We ran MACE-MPA-0 (machine-learned potential) on a (110) slab of Sc-V-Mn-Co compound ScVMnCo (P4mm, tetragonal) (8.3 Å slab) and found that its specific surface energy is 1.64 J/m².
We ran DFT (LDA) on fluorine on the oxygen site (F_O) (next to 1 In) in Ba3In2O6 (barium indium oxide) (I4/mmm, tetragonal) (F doping level: 16.7%) (remark: doubtful) and found that its total spin moment per cell is 0.000 μB and its maximum local spin moment is 0.000 μB.